Simulation summary

HSE06@PBE run on BaAg2Se2 (space group I4/mmm), -2% biaxial strain in the (001) plane finished: calculated smallest direct gap = 1.698 eV
MACE-MPA-0 (machine-learned potential) run on GeO6Sb2 (space group P-31m) finished: lowest optical phonon at the zone centre (negative if imaginary) = -49.82 cm⁻¹